DFT results

When NaCd2InS4 [Pmm2, No. 25] is calculated with SevenNet-l3i5 (machine-learned potential), the mean atomic volume is 27.1 Å³/atom.

We ran DFT (PBEsol) on Fe12Mn3Ni [Pm-3m, No. 221] and found that its mean atomic volume is 10.8 Å³/atom.